formula  case  functional  remark  result
P21/c Hf₀.₅Zr₀.₅O₂ with 6.25% of the cations replaced by Sc and 3.12% by W  stress-free, one quasi-random Zr15Hf14Sc2WO64 cell  r²SCAN+rVV10  -  β angle 99.2 deg; cell volume normalised by the number of cation sites 34.47 Å³
wurtzite Al₀.₆₇Sc₀.₃₃N co-doped with Mg on 2.08% of cation sites and O on 2.08% of anion sites  stress-free, one quasi-random Al31Sc16MgN47O cell, single domain  HSE06  the same calculation in r2SCAN+rVV10 missed its lab check  piezoelectric charge constant d33 26.0 pm/V; piezoelectric charge constant d31 -9.2 pm/V; piezoelectric charge constant d15 -2.2 pm/V; thin-film piezoelectric coefficient d33,f along c, substrate-clamped 13.45 pm/V